First-principles data

Within r2SCAN+rVV10, Al$_{2}$SSe$_{2}$ (P$\bar{3}$m1) is found to have an elastic modulus C$_{33}$ of 40.42 GPa, an elastic modulus C$_{44}$ of 7.53 GPa and a Voigt-Reuss-Hill Poisson ratio ν$_{VRH}$ of 0.302.
Within OFR2, Ca2ZrO4 (I4/mmm) is found to have a computed minimum direct energy gap of 3.492 eV.
Within DFT-PBEsol, Ag$_{2}$Zn$_{2}$AlGaS$_{6}$ (P1) is found to have a B$_{0}$ of 74 GPa.
HgGe$_{2}$O$_{5}$ (P$\bar{1}$) was studied in MACE-MPA-0+D3(BJ) (machine-learned potential), where its volume equals 12.0 A^3/atom.